Within hybrid DFT (HSE06), W on Ga's site with added H near the interface of amorphous HfO2 on amorphous InGa3Zn2O8 (1.5 Å into the amorphous InGa3Zn2O8 from interface 1) (remark: one site in one model; includes a wider rearrangement of the stack; not checked against measurements) is found to have a binding energy (positive if bound) relative to interstitial H 4.9 Å into the amorphous InGa3Zn2O8 (Fermi level at the VBM of amorphous InGa3Zn2O8) of 0.45 eV and a binding energy (positive if bound) relative to interstitial H 4.9 Å into the amorphous InGa3Zn2O8 (Fermi level at the CBM of amorphous InGa3Zn2O8) of 0.45 eV.